Simulation summary

ScZrGa (I4mm) / r2SCAN / spectral position of the reflectivity minimum 600 nm / reflectivity at the dip wavelength 53 %
YTiNi (P4/nmm) / r2SCAN / spectral position of the reflectivity minimum 460 nm / reflectivity at the dip wavelength 45 %
Y2AlSn2 (Immm) / r2SCAN / spectral position of the reflectivity minimum 410 nm / reflectivity at the dip wavelength 47 %
InSbSe2 (R-3m) / r²SCAN+rVV10 / spectral position of the reflectivity minimum 400 nm / reflectivity at the dip wavelength 60 %
Sc2TlP (R-3m) / r2SCAN / spectral position of the reflectivity minimum 440 nm / reflectivity at the dip wavelength 43 %
MgNbRh2 (Fm-3m) / r2SCAN / spectral position of the reflectivity minimum 600 nm / reflectivity at the dip wavelength 41 %
Ti5VPd4 (P4/mmm) / r2SCAN / spectral position of the reflectivity minimum 450 nm / reflectivity at the dip wavelength 46 %
V3SiC2 (P63/mmc) / r2SCAN / spectral position of the reflectivity minimum 540 nm / reflectivity at the dip wavelength 38 %
LaNiRuSi2 (I-4m2) / r2SCAN / spectral position of the reflectivity minimum 540 nm / reflectivity at the dip wavelength 45 %
LaPtGe (P-6m2) / r2SCAN / spectral position of the reflectivity minimum 490 nm / reflectivity at the dip wavelength 32 %
Sc6SiTe3Se2 (C2/m) / r2SCAN / spectral position of the reflectivity minimum 420 nm / reflectivity at the dip wavelength 30 %
Sr2Pd4PtSb3 (P-4m2) / r2SCAN / spectral position of the reflectivity minimum 390 nm / reflectivity at the dip wavelength 28 %